First-principles data

We ran r²SCAN-D4//PBE0-D3(BJ) on the gas-phase reaction GaCl2(NHMe) → GaHCl2 + HN=CH2 (remark: not checked against measurements) and found that its reaction enthalpy at 298 K is 147.8 kJ mol⁻¹.